H-transfer step from adsorbed CHCHCHCHCH to the Mo(110) surface, CHCHCHCHCH* → CHCHCCHCH* + H* by harmonic transition-state theory on RPBE//rev-vdW-DF2 => base-10 logarithm of the forward reaction rate constant in s⁻¹ at 200 °C 9.8, base-10 logarithm of the forward reaction rate constant in s⁻¹ at 300 °C 10.5, base-10 logarithm of the forward reaction rate constant in s⁻¹ at 400 °C 10.9, log10 of the reverse rate constant in s⁻¹ at 300 °C, per site at unit coverages 5.6
reaction AlH3(N(CH3)3)* → AlH3* + N(CH3)3* on Al/Ni-terminated NiAl(110) precovered with 3.7 (Cp) per nm², A = 1.64 nm² by harmonic transition-state theory on optB88-vdW//rev-vdW-DF2 (remark: the same calculation in rev-vdW-DF2 missed its lab check on clean surfaces' barriers; only an estimate, as no saddle converged; may be too fast, as any rise to the separated fragments isn't counted) => base-10 logarithm of the forward reaction rate constant in s⁻¹ at 200 °C 7.4, base-10 logarithm of the forward reaction rate constant in s⁻¹ at 300 °C 8.5, base-10 logarithm of the forward reaction rate constant in s⁻¹ at 400 °C 9.2, log10 γ (reaction probability per gas-phase collision with the surface, no blocking by the layer, 300 °C) -1.0
surface reaction CCN_ads → C2_ads + N_ads on IrAl(110), Al/Ir termination by harmonic transition-state theory on rev-vdW-DF2 (remark: this method missed its lab check on barriers) => base-10 logarithm of the forward reaction rate constant in s⁻¹ at 200 °C -8.8, base-10 logarithm of the forward reaction rate constant in s⁻¹ at 300 °C -5.2, base-10 logarithm of the forward reaction rate constant in s⁻¹ at 400 °C -2.7, log10 of the reverse rate constant in s⁻¹ at 300 °C, per site at unit coverages -5.6
the reaction NH3* + O* → NH2* + OH* on Co/Si-terminated CoSi(100) by harmonic transition-state theory on rev-vdW-DF2 (remark: this method missed its lab check on barriers; a lower minimum lies just before the saddle) => log10 of the forward reaction rate per site in s⁻¹ at unit coverages and 200 °C 4.9, log10 of the forward reaction rate per site in s⁻¹ at unit coverages and 300 °C 6.3, log10 of the forward reaction rate per site in s⁻¹ at unit coverages and 400 °C 7.3
the reaction Ti(CH3)2Cp2* → Ti(CH3)2(Cp)* + (Cp)* on Al-terminated Al3Ti(110) by harmonic transition-state theory on RPBE//rev-vdW-DF2 (remark: it probably has a faster way to split; only an estimate, as no saddle converged; the reactant is unbound in this method, so this means little) => base-10 logarithm of the forward reaction rate constant in s⁻¹ at 200 °C -5.8, base-10 logarithm of the forward reaction rate constant in s⁻¹ at 300 °C -2.2, base-10 logarithm of the forward reaction rate constant in s⁻¹ at 400 °C 0.4
reaction Rh(Cp)* + H* → Rh* + CpH* on Si-terminated MnP-type RhSi(011) (axes b < a < c) by harmonic transition-state theory on optB88-vdW//rev-vdW-DF2 (remark: the same calculation in rev-vdW-DF2 missed its lab check on barriers; the path may rise further; only an estimate, as no saddle converged) => log10 of the forward reaction rate per site in s⁻¹ at unit coverages and 200 °C -11.9, log10 of the forward reaction rate per site in s⁻¹ at unit coverages and 300 °C -7.7, log10 of the forward reaction rate per site in s⁻¹ at unit coverages and 400 °C -4.8, log10 of the reverse rate constant in s⁻¹ at 300 °C, per site at unit coverages 0.9
H-transfer step from adsorbed CH2CHCHCH2O to the Rh(111) surface, CH2CHCHCH2O* → CH2CHCHCHO* + H* by harmonic transition-state theory on optB88-vdW//rev-vdW-DF2 (remark: the same calculation in rev-vdW-DF2 missed its lab check on barriers) => base-10 logarithm of the forward reaction rate constant in s⁻¹ at 200 °C 11.7, base-10 logarithm of the forward reaction rate constant in s⁻¹ at 300 °C 12.0, base-10 logarithm of the forward reaction rate constant in s⁻¹ at 400 °C 12.2, log10 of the reverse rate constant in s⁻¹ at 300 °C, per site at unit coverages 6.2
the reaction MoO2Cl2* → MoO2Cl* + Cl* on Si-terminated tetragonal MoSi2(112) precovered with 7.3 O per nm², 1.24 nm² cell by harmonic transition-state theory on RPBE//rev-vdW-DF2 (remark: the surface itself rearranges; an adsorbed state may be short-lived; it may split as it lands; the layer has a lower arrangement that the search missed; may include a further rebuilding of the surface; may be too fast, as any rise to the separated fragments isn't counted) => base-10 logarithm of the forward reaction rate constant in s⁻¹ at 200 °C 11.0, base-10 logarithm of the forward reaction rate constant in s⁻¹ at 300 °C 11.3, base-10 logarithm of the forward reaction rate constant in s⁻¹ at 400 °C 11.5
reaction Al(N(CH3)2)2(MeCp)* → Al(N(CH3)2)2* + (MeCp)* on Al/Sc-terminated Al3Sc(111) by harmonic transition-state theory on rev-vdW-DF2 (remark: this method missed its lab check on barriers) => base-10 logarithm of the forward reaction rate constant in s⁻¹ at 200 °C 10.6, base-10 logarithm of the forward reaction rate constant in s⁻¹ at 300 °C 11.2, base-10 logarithm of the forward reaction rate constant in s⁻¹ at 400 °C 11.6, log10 of the reverse rate constant in s⁻¹ at 300 °C, per site at unit coverages 2.4, reactive sticking coefficient at 300 °C (log10) 0.0
bond scission in Mo(NH2)Br3* to give MoBr3* and NH2* on a β-Mo2N(001) slab terminated by Mo and N atoms by harmonic transition-state theory on r2SCAN+rVV10//rev-vdW-DF2 (remark: the same calculation in rev-vdW-DF2 missed its lab check on barriers; may include the slab's own magnetism; a reactant or product has no intact minimum; further bonds break past the saddle) => base-10 logarithm of the forward reaction rate constant in s⁻¹ at 200 °C -0.9, base-10 logarithm of the forward reaction rate constant in s⁻¹ at 300 °C 1.5, base-10 logarithm of the forward reaction rate constant in s⁻¹ at 400 °C 3.2
CH3CH(C)CH3_ad → CH3C(C)CH3_ad + H_ad on Al-terminated γ-TiAl (110) by harmonic transition-state theory on r2SCAN+rVV10//rev-vdW-DF2 (remark: the same calculation in rev-vdW-DF2 missed its lab check on barriers; the slab's lower magnetic state isn't used) => base-10 logarithm of the forward reaction rate constant in s⁻¹ at 200 °C 4.5, base-10 logarithm of the forward reaction rate constant in s⁻¹ at 300 °C 6.1, base-10 logarithm of the forward reaction rate constant in s⁻¹ at 400 °C 7.2, log10 of the reverse rate constant in s⁻¹ at 300 °C, per site at unit coverages 4.8
reaction Ru(Me-amd)2(CO)2* → Ru(CH3NC(CH2)NCH3)(Me-amd)(CO)2* + H* on Ru(10-11), Me-amd: N,N'-dimethylacetamidinate by harmonic transition-state theory on r2SCAN+rVV10//rev-vdW-DF2 (remark: the same calculation in rev-vdW-DF2 missed its lab check on barriers) => base-10 logarithm of the forward reaction rate constant in s⁻¹ at 200 °C 11.7, base-10 logarithm of the forward reaction rate constant in s⁻¹ at 300 °C 12.0, base-10 logarithm of the forward reaction rate constant in s⁻¹ at 400 °C 12.2, log10 of the reverse rate constant in s⁻¹ at 300 °C, per site at unit coverages 5.6, reactive sticking coefficient at 300 °C (log10) 0.0